| Compound | Symmetry | Case | Method | Remark | Result |
|---|---|---|---|---|---|
| am-HfO2 with a surface OH concentration of 6.7 per nm² | - | I atom (bonded to Si, and to Hf of the surface; accepting an H bond from O) of intact adsorbed SiI4, surface coverage 0.84 nm⁻² | r2SCAN on r2SCAN+rVV10 geometries | one small patch, and a learned potential made the glass; at best metastable, as a reacted form is lower | Q_Bader of I (ground state) -0.55 e; QTAIM charge of I in the presence of the core hole, including the hole's charge 0.06 e; adsorbate Bader electron gain in the core-hole state (overstates charge transfer) 0.18 |
| bare Ge(100), with buckled dimers (p(2×2)) | - | I atom (bonded to Hf) of intact adsorbed HfI4, coverage 0.78 per nm² | r2SCAN on r2SCAN+rVV10 geometries | less sure, as electrons probably drifted into a level that the hole pulls down; a charge-transfer final state, so the main line may lie higher | QTAIM charge of I in the presence of the core hole, including the hole's charge 0.11 e; adsorbate Bader electron gain in the core-hole state (overstates charge transfer) 0.45 |
| RhAl (rhodium aluminide) | Pm-3m | iodine at an interstitial site, most favorable site, I coordination: 2 Al + 4 Rh, host Al off-lattice | DFT (r2SCAN) | - | QTAIM atomic charge q(I) -0.53 e; V_Bader(I) 19.6 Å^3 |
| bare NiSi(010), in the setting Pnma, whose b is the shortest axis | - | I atom (bonded to Si of the surface) of reacted HfI4 (split into HfI2 (on Ni and Si), I (on Ni) and I (on Si)), coverage 0.89 per nm² | r2SCAN on r2SCAN+rVV10 geometries | the thin slab distorts; the surface is metastable, as it has a lower form; other products may be lower | Q_Bader of I (ground state) -0.43 e; QTAIM charge of I in the presence of the core hole, including the hole's charge 0.01 e; adsorbate Bader electron gain in the core-hole state (overstates charge transfer) 0.68 |
| Pd (palladium) | Fm-3m | iodine at an interstitial site, competing low-energy geometry, I–Pd coordination number 7, d(I–nearest ideal Pd site) = 1.79 Å | DFT (r2SCAN) | run without spin, though r2SCAN would give the crystal moments | QTAIM atomic charge q(I) 0.67 e; V_Bader(I) 15.8 Å^3 |
| CoSi2(111) (bare, Si-Co-Si termination) | - | I atom (bonded to Si) of intact adsorbed SiI4, surface coverage 0.91 nm⁻² | r2SCAN on r2SCAN+rVV10 geometries | at best metastable, as a reacted form is lower; a charge-transfer final state, so the main line may lie higher | QTAIM charge of I in the presence of the core hole, including the hole's charge 0.02 e; adsorbate Bader electron gain in the core-hole state (overstates charge transfer) 0.78 |
| (NH2 + H)/Si(100)-(2×1) (one pair per dimer, all NH2 on one side of the row) | - | I atom (bonded to Si; accepting an H bond from N) of intact adsorbed SiH2I2, surface coverage 0.85 nm⁻² | r2SCAN on r2SCAN+rVV10 geometries | at best metastable, as a reacted form is lower | Q_Bader of I (ground state) -0.60 e; QTAIM charge of I in the presence of the core hole, including the hole's charge 0.09 e; adsorbate Bader electron gain in the core-hole state (overstates charge transfer) 0.14 |